First-principles data

Pb2ZrSnO6 (R3m) (under 2.5 GPa pressure) was studied in LDA, where its unit-cell parameter a equals 5.748 Å, its c-axis lattice parameter equals 14.25 Å, its D_calc equals 8.800 g/cm^3, its average nearest-neighbor distance equals 2.098 Å, its minimum distance from Pb to its nearest neighbors equals 2.434 Å and its largest Pb–ligand distance in the first coordination shell equals 2.470 Å.
Within r²SCAN, AgAl (Cmmm) (under 2.5 GPa pressure) is found to have a unit-cell parameter a of 2.871 Å, a b-axis length of 4.986 Å, a c-axis lattice parameter of 4.565 Å, a D_calc of 6.855 g/cm^3, an average nearest-neighbor distance of 2.696 Å and a minimum distance from Ag to its nearest neighbors of 2.696 Å.
TaAsCl (R3m) (under 1 GPa pressure) was studied in PBE+D3(BJ), where its unit-cell parameter a equals 3.071 Å, its c-axis lattice parameter equals 41.66 Å, its D_calc equals 8.530 g/cm^3 and its average nearest-neighbor distance equals 2.613 Å.
cesium oxide (R-3m) was studied in PBE, where its unit-cell parameter a equals 4.242 Å, its c-axis lattice parameter equals 22.58 Å, its D_calc equals 3.989 g/cm^3, its average nearest-neighbor distance equals 2.881 Å, its minimum distance from O to its nearest neighbors equals 2.881 Å and its largest O–ligand distance in the first coordination shell equals 2.881 Å. In experiments on Cs2O (R-3m), a = 4.256, c = 18.99 Å (anti-CdCl2 type, single crystal, single-crystal X-ray diffraction) and the density is 4.65 g/cm³.